Calculated properties

| Compound | Symmetry | Functional | Remark | Total magnetic moment per atom [μ_B/atom] |
|---|---|---|---|---|
| NaFeBi2O6 | R3, no. 146 | r2SCAN+rVV10 | - | 0.50 |
| wolframite-type MnMoO4 | - | r2SCAN meta-GGA | not the ground state | 0.83 |
| MnFeCo2Pt6 | P21/m | HSE06 hybrid DFT | not the ground state | 1.41 |
| CrAl | Pm-3m, no. 221 | r2SCAN meta-GGA | - | 0.00 |